Calculated properties

The (010) surface plane of NiCu5Al6 (Cmmm, No. 65) (6.2 Å film) was studied in MACE-MPA-0 (machine-learned potential), where its specific surface energy equals 1.0 J/m2.
Within PBEsol, the (11-20) surface plane of TiTaNb2C3 (R3m, No. 160) (4.7 Å film) is found to have a specific surface energy of 3.5 J/m2.
The (110) surface plane of WRhPt (Imm2, No. 44) (8.9 Å film) was studied in HSE06 (remark: doubtful: it includes the strain energy of another functional's geometry), where its specific surface energy equals 2.6 J/m2.
The (11-20) surface of HfNi2As2 (P-3m1) (7.9 Å film) was studied in LDA (remark: doubtful: it includes the strain energy of another functional's geometry), where its specific surface energy equals 1.5 J/m2.
Within mBEEF, the (11-20) surface of AuCuGa2O4 (P-6m2) (7.5 Å film) (remark: doubtful: it includes the strain energy of another functional's geometry) is found to have a specific surface energy of 1.0 J/m2.
Within MACE-MPA-0 (machine-learned potential), the (001) surface of ScGe2 (Cmcm) (7.6 Å film) is found to have a specific surface energy of 1.1 J/m2.
Within r²SCAN+D3(BJ), the (110) surface plane of RuIrCuAl (P4mm, No. 99) (8.1 Å film) is found to have a specific surface energy of 2.7 J/m2.
The (101) surface plane of Co2Pt2Ni3 (I4/mmm, No. 139) (7.8 Å film) was studied in PET-OMat-S (machine-learned potential), where its specific surface energy equals 2.2 J/m2.
The (100) surface plane of ordered Rb0.5Li0.5Cl (Cmcm, No. 63) (8.2 Å film) was studied in HSE06, where its specific surface energy equals 0.2 J/m2.
The (100) surface plane of BaAgGa3 (I4mm, No. 107) (6.7 Å film) was studied in PET-OMat-S (machine-learned potential), where its specific surface energy equals 0.6 J/m2.
Within r2SCAN, the (110) surface plane of AuCu (Pm-3m, No. 221) (10.8 Å film) is found to have a specific surface energy of 1.2 J/m2.
Within PBEsol, the (101) surface plane of HfSb2 (I4/mcm, No. 140) (6.8 Å film) is found to have a specific surface energy of 0.9 J/m2.